DFT results

* wurtzite BeTe (P63mc), +0.75% biaxial strain in the (0001) plane: vdW-DF-cx energy relative to the unstrained cell 1.772 meV/atom, mean in-plane stress, positive in tension 1.692 GPa
* ScAlO3 (R32), -0.75% biaxial strain in the (11-20) plane: rigid-ion Morse (force field) energy relative to the unstrained cell 1.437 meV/atom, mean in-plane stress, positive in tension -3.051 GPa
* CuMnP (P4/nmm), -1.2% uniaxial strain along [100]: MACE-MPA-0 (machine-learned potential) energy relative to the unstrained cell 0.264 meV/atom, uniaxial stress, positive in tension -0.581 GPa
* Ti7CN6 (R-3m), -3.6% uniaxial strain along [1-100], other dimensions held: PET-MAD-S 1.6 (machine-learned potential) energy relative to the unstrained cell 18.97 meV/atom, uniaxial stress, positive in tension -18.11 GPa
* CdSnGe2O7 (C2), +2% uniaxial strain along [100], other dimensions held: MACE-MPA-0 (machine-learned potential) energy relative to the unstrained cell 3.040 meV/atom, uniaxial stress, positive in tension 3.563 GPa
* MnFeCoSn (F-43m), -0.75% uniaxial strain along [110]: PET-OMat-S (machine-learned potential) energy relative to the unstrained cell 0.443 meV/atom, uniaxial stress, positive in tension -1.433 GPa
* tetragonal PbTiO3, +2% biaxial strain in the (110) plane, other dimensions held: PBE energy relative to the unstrained cell 5.404 meV/atom, mean in-plane stress, positive in tension 3.141 GPa
* Ta4NbCr3C4 (Pm), +3.6% shear strain between [001] and [010]: PET-OMat-S (machine-learned potential) energy relative to the unstrained cell 7.280 meV/atom, shear stress 5.143 GPa